Computed values

According to r²SCAN+U, NiCuO2 [#12] has a ΔEf of -1.01 eV/atom.
According to r2SCAN, Ag2EuLiP2 [#164] has an elongation of the equilibrium crystal shape of 1, an ECS flatness of 1.44, a percentage area of the main crystallographic form in the equilibrium habit of 48 %, an area-weighted mean surface energy from the Wulff construction of 0.70 J/m2, a formation energy at a particle size of 5 nm of -0.551 eV/atom and a Wulff shape sphericity Ψ of 0.87.
At the r²SCAN (on a learned potential's structures, which DFT didn't relax again where its forces were small, with any size correction from that potential's own relaxations) level, X2-Sc2SiO5 [C2/c] (remark: here with no correction for the supercell's size) shows an interstitial Cu migration barrier along the lowest-energy path of 0.453 eV.
According to r2SCAN, TbSe2 [P4/nmm] (remark: 4f moments left out) has a net magnetic moment μ of 0.00 Bohr magnetons per atom.
At the r²SCAN+rVV10, without spin-orbit coupling, averaged at 300 K, over all directions level, Sr5Ge2N6 [#15] shows an average effective mass of holes of 1.86 m_0.
According to r2SCAN, a (110) slab of β-Mo2HfO8 [#15] has a surface energy γ of 0.56 J/m2.
At the r2SCAN level, the (001) surface of Pd6S [P21/c] shows a workfunction of 5.23 eV.
At the r2SCAN level, W3Ir29 [Pm-3m] (no spin) shows a crystal density of 22.21 g/cm³, an E_coh of 7.31 eV/atom and a DOS at EF of 0.77 per eV per atom.
According to r²SCAN+rVV10, La3AsO [#221] has a V/N of 23.7 A^3/atom.
At the PBEsol, Reuss's bound at 300 K level, CrB-type GaSc shows a Reuss-averaged bulk modulus at 300 K (PBEsol) of 77.7 GPa.
At the r2SCAN level, InNiO3 [#62] shows a net magnetic moment μ of 0.20 Bohr magnetons per atom.
At the r²SCAN+DMFT at 600 K with a fixed double counting level, Heusler Ni2MnSn [Fm-3m] (double counting: fixed, kelvin: 600) shows a magnetic-ion character at the poorer band edge in DMFT, set to 0 if gapless or if a wide band determines the gap of 0.00 %.
At the the study of a defect in HSE06 (with r²SCAN's lattice and size correction) level, Sb on the Hf site (SbHf) in ZrHf3O8 [#1] shows a depth of the defect donor level from the conduction band edge (HSE06 hybrid functional) of 2.57 eV, a HSE06 defect acceptor level above the VBM of 3.24 eV and a deepest defect transition level measured from the nearer of the VBM and CBM (HSE06) of 2.57 eV.
At the r2SCAN level, V3KO7 [#12] shows a V/N of 12.9 A^3/atom.
At the r2SCAN level, a (112) slab of Ga2PdBaGe [#107] shows an Ead (intact H2O, r2SCAN) of -0.84 eV.
According to r²SCAN+rVV10, SrSb2 [P21/m] has a formation energy E_f of the most favorable swap defect between two different elements of 2.37 eV.
At the r2SCAN level, a (201) slab of σ-AlNb2 shows a workfunction of 3.85 eV.
At the r2SCAN level, a (231) slab of Zn4Pt [#87] shows a surface energy γ of 1.07 J/m2.
According to r2SCAN, a (10-11) slab of AlB2-type LuB2 [#191] has a surface energy γ of 2.19 J/m2.
At the r2SCAN level, Ti2Zn2In [Cmmm] shows a B0 of 99 GPa.
At the r²SCAN, against HSE06's band edges level, Li on Zn's site in Zn2Ti3O8 [P4332] shows a donor CTL below the CB minimum of 3.51 eV, an acceptor ionization energy of 0.90 eV, a min(ET − EV, EC − ET) for the deepest defect level of 0.90 eV, a peak emission energy Eem of the defect of 2.53 eV and a classical carrier capture barrier ΔEb of 1.28 eV.
According to r2SCAN, a (201) slab of Pt2ThSi2 [#129] has a surface energy γ of 1.62 J/m2.
According to HSE06, geikielite (TiMgO3) [#148] has a net magnetic moment μ of 0.00 Bohr magnetons per atom.
At the r2SCAN level, a (001) slab of Pt4La2B [#12] shows a surface energy γ of 0.78 J/m2.